| formula | case | theory | remark | segregation energy from the ninth atomic layer to the top atomic layer (a covered site) (negative if favourable) [eV] |
|---|---|---|---|---|
| H-covered 2×2 InP(001) surface | neutral O atom on P's site, one H on each dimer, 1.39 nm² cell | rev-vdW-DF2//r²SCAN+rVV10 | r2SCAN+rVV10 missed its lab check; includes a rearrangement of the surface; the dopant has lost some of that site's bonds | -0.60 |